Computed values

1. Nb3Mo in Immm: PBEsol computed band gap Eg 0.0 eV
2. monoclinic NaNiO2 in P2_1/c, under +1.5% shear between [100] and [010]: PBEsol net magnetization 0.2 μ_B/atom
3. In2O3 in P63/mmc, at 6 GPa: BLYP lowest Γ-point phonon frequency excluding acoustic modes (imaginary reported as negative) 28.36 cm^-1
4. AuCd-type MoPt, uniaxial strain ∥ [001]: +1%, transverse dimensions constant: r2SCAN ⟨dNN⟩ 2.729 angstrom, minimum first-shell distance around Mo 2.729 angstrom, distance from molybdenum to the furthest atom in its first coordination sphere 2.856 angstrom
5. trigonal La2AgIn3 in P3m1: r2SCAN mean atomic volume 28 Å³/atom
6. rhombohedral KNaBa2Br6 in R3: LDA computed band gap Eg 4.2 eV
7. CaCdCu4O6 in Pmm2, +3% biaxial strain in the (100) plane, other dimensions held: PET-OMAD-S (machine-learned potential) (remark: without LO-TO splitting) highest phonon wavenumber at q = 0 (without LO–TO splitting) 589 cm^-1
8. orthorhombic TiMoTe4 in Pmmn, in the ZrMoTe4 lattice: HSE06 computed band gap Eg 0.0 eV
9. tetragonal V7Cr in I4/mmm, under biaxial strain of +3% in the (001) plane: r2SCAN cell length a 4.306 angstrom, c-axis length 11.48 angstrom, mass density 6.373 g/cm3, ⟨dNN⟩ 2.578 angstrom, minimum first-shell distance around Cr 2.573 angstrom, distance from chromium to the furthest atom in its first coordination sphere 2.573 angstrom
10. orthorhombic Bi2SiO5 in Cmc2_1, -1% uniaxial deformation along [100]: r2SCAN lowest Γ-point phonon frequency excluding acoustic modes (imaginary reported as negative) 56.93 cm^-1, average high-frequency dielectric constant 4.570, long-wavelength refractive index n∞ averaged over polarisation directions 2.138
11. cubic K2PbZnF6 in Fm-3m: TASK conduction-band effective mass 0.75 m0
12. tetragonal NaZnAsO4 in I-4, uniaxial strain ∥ [100]: +2%, transverse dimensions constant: r2SCAN ⟨dNN⟩ 1.830 angstrom
13. tetragonal Fr2MoOI5 in I4mm, -1.5% uniaxial deformation along [110]: PBEsol+U (remark: not the ground state) maximum spin magnetic moment on a single atom 1.048 Bohr magnetons
14. orthorhombic Au3Cu5 in Cmmm, P = 6 GPa: r2SCAN+SOC mean atomic volume 13 Å³/atom
15. tetragonal LaAsO4 in I4_1/amd, in the InAsO4 lattice: HSE06+BSE (remark: doubtful) binding energy E_bind of the lowest momentum-direct exciton 0.673 eV, lowest dipole-allowed exciton energy 6.609 eV, BSE refractive index at 589 nm 1.879
16. CdMg2STe2 in C222: vdW-DF computed smallest direct gap 0.547 eV